{"compound": "CoAuSn6", "space_group": "R-3", "system": "(11-20) surface, 12.6 Å film", "method": "HSE06 hybrid DFT", "workfunction [eV]": 4.17}
{"compound": "Cs3K2AuAs2", "space_group": "R-3m", "method": "DFT (PBEsol)", "elastic stiffness coefficient c33 [GPa]": 46.54, "elastic stiffness coefficient c44 [GPa]": 6.10, "Voigt-Reuss-Hill Poisson ratio ν_VRH": 0.283, "polycrystalline P-wave velocity [km/s]": 2.526, "transverse acoustic velocity v_T in polycrystalline form [km/s]": 1.389, "Debye temperature from elastic constants [K]": 140.8}
{"compound": "NiV2O6", "space_group": "C2/c", "system": "neutral vanadium vacancy, 36 atoms per supercell, pure elements as reference", "method": "r²SCAN+rVV10", "remark": "doubtful: it includes the strain energy of another functional's geometry", "formation enthalpy [eV]": 14.06}
{"compound": "Sc8P4Se3S", "space_group": "Fmm2", "method": "DFT (PBEsol)", "cell volume per atom [Å3/atom]": 18.6}
{"compound": "ScSbSe2Te", "space_group": "Cm", "system": "two-dimensional (2D) nanosheet, layer count 1", "method": "r²SCAN+D3(BJ)", "avg. NN distance r_NN [Å]": 2.753, "height difference Δz between the highest and lowest atoms [Å]": 6.816, "unit-cell parameter a [Å]": 3.995, "b [Å]": 6.998}
{"compound": "MnAl2Ga", "space_group": "P4_2/mnm", "method": "r2SCAN meta-GGA", "magnetization M [μ_B/atom]": 0.25}
{"compound": "SrV2O6", "space_group": "C2/m", "method": "WC", "remark": "doubtful", "average electron effective mass [m₀]": 1.88}
{"compound": "Sn2BO3Br", "space_group": "P321", "method": "LAK", "cell volume per atom [Å3/atom]": 20.4}
{"compound": "CaZnIn4", "system": "(110)-oriented slab, approximately 13 Å thick, indexed in the ordered unit cell, with Sr on the outermost Ca sites", "method": "DFT (PBEsol)", "remark": "doubtful", "DOS within ~0.2 eV of E_F [states/eV per atom]": 0.397}
{"compound": "Mg2CdHgSe4", "space_group": "Cm", "method": "MACE-MPA-0 (machine-learned potential)", "cell volume per atom [Å3/atom]": 28.9}
{"compound": "BeGePAs", "space_group": "I2_12_12_1", "system": "neutral P vacancy, 64 atoms per supercell, pure elements as reference", "method": "SOGGA", "remark": "doubtful: it includes the strain energy of another functional's geometry", "formation enthalpy [eV]": 2.75}
{"compound": "(010)-oriented ZnSe surface", "space_group": "Pmmn", "system": "d_slab = 12.3 Å", "method": "r²SCAN+D3(BJ)", "remark": "doubtful: it includes the strain energy of another functional's geometry", "surface formation energy [J m-2]": 0.34, "experiment": "ZnSe (F-43m): surface energy = 0.6 J/m² ((110) face, fracture energy, fracture experiments)"}
{"compound": "Cd4ZnSTe4", "space_group": "Imm2", "method": "PET-MAD-S 1.6 (machine-learned potential)", "remark": "without LO-TO splitting", "highest phonon wavenumber at q = 0 (without LO–TO splitting) [cm⁻¹]": 240}
{"compound": "(100)-oriented Ga3NPSb surface", "space_group": "Imm2", "system": "d_slab = 7.3 Å", "method": "DFT-LDA", "DOS within ~0.2 eV of E_F [states/eV per atom]": 0.132}
{"compound": "SrGa2Al6", "space_group": "P4/mmm", "method": "DFT (PBEsol)", "DOS within ~0.4 eV of E_F [states/eV per atom]": 0.412}
{"compound": "cubic BaSnO3", "space_group": "Pm-3m", "system": "W atom occupying a Ba lattice site, 1 out of 7", "method": "DFT (PBEsol)", "remark": "doubtful: the cell isn't fully relaxed", "total spin moment per cell [μ_B]": 2.963, "largest single-site spin moment (m_max) [μ_B]": 1.408}
{"compound": "Ru3PtPd2Si3", "space_group": "Pm", "system": "neutral Pt vacancy, supercell size: 36 atoms", "method": "r2SCAN meta-GGA", "average displacement of first-nearest-neighbor atoms away from the defect site [Å]": -0.149, "maximum host-atom displacement Δr_max [Å]": 0.327}
{"compound": "Ta5Nb2Ni6", "system": "(10-11) film, about 8 Å thick (on the ordered crystal's own axes), with Mo for the outermost Nb", "method": "DFT-LDA", "workfunction [eV]": 4.72}
{"compound": "Mg4La4BiSb3O2", "space_group": "Amm2", "method": "HSE06 hybrid DFT", "DOS within ~0.4 eV of E_F [states/eV per atom]": 0.370, "formation energy referenced to the I4/mmm phases of Mg2La2Sb2O and Mg2La2Bi2O [meV/atom]": 1.097}
{"compound": "(100)-oriented Zn5STe4 surface", "space_group": "Imm2", "system": "d_slab = 4.2 Å", "method": "vdW-DF2", "electron affinity (EA) [eV]": 3.62}
{"compound": "Ti3AuN2", "space_group": "P6_3/mmc", "method": "r²SCAN+SOC", "DOS within ~0.4 eV of E_F [states/eV per atom]": 0.541}
{"compound": "Hf2SSe3", "system": "neutral Hf vacancy (site 3 of 3) in a sheet, supercell size: 36 atoms", "method": "HSE12", "remark": "doubtful", "electron affinity (EA) [eV]": 6.22}
{"compound": "Ta3Nb8", "space_group": "C2/m", "method": "DFT (PBEsol)", "lowest optical phonon frequency at Γ (imaginary shown as negative) [cm⁻¹]": 91.49}
{"compound": "Na2H2Cl3F", "space_group": "Pm", "method": "r2SCAN meta-GGA", "cell volume per atom [Å3/atom]": 18.5}
{"compound": "InAl3P2As2", "space_group": "Amm2", "method": "DD-RSH-CAM", "theoretical width of the largest electronic gap close to E_F [eV]": 1.629, "theoretical E_gap (HOMO-LUMO) [eV]": 1.629}
{"compound": "(010)-oriented Sr2AgGe2 surface", "space_group": "C2/m", "system": "d_slab = 9.3 Å", "method": "r2SCAN meta-GGA", "avg. NN distance r_NN [Å]": 2.780, "film thickness (nucleus to nucleus) [Å]": 7.063, "separation of the closest pair of atoms [Å]": 2.385}
{"compound": "(010)-oriented Hf2Ti3Ge4 surface", "space_group": "P2_1/c", "system": "d_slab = 10.3 Å", "method": "HISS", "theoretical band-gap energy [eV]": 0.00}
{"compound": "MnCo2Ga4", "space_group": "P4/mmm", "method": "PBEsol+DMFT", "largest screened d-shell local moment in the paramagnetic phase [μ_B]": 1.656, "maximum instantaneous local moment of a d shell [μ_B]": 2.444}
{"compound": "(001)-oriented ZrPdIn2 surface", "space_group": "Cmcm", "system": "d_slab = 10.4 Å", "method": "HSE06 hybrid DFT", "DOS within ~0.2 eV of E_F [states/eV per atom]": 0.498}
{"compound": "NiAs-type TiSe", "system": "Ag atom occupying a Ti lattice site, 1 out of 18", "method": "DFT-LDA", "remark": "doubtful: it includes the strain energy of another functional's geometry", "substitution energy [eV]": 3.16}
{"compound": "Y3Sc2InN6", "space_group": "Cm", "system": "Pb atom occupying an Y lattice site (site 2 of 3), 1 out of 6", "method": "HSE06 hybrid DFT", "remark": "doubtful: it includes the strain energy of another functional's geometry", "substitution energy [eV]": 6.61}
{"compound": "Mn3Ir", "space_group": "Pm-3m", "method": "PBEsol+SOC", "remark": "doubtful", "magnetization M [μ_B/atom]": 0.28}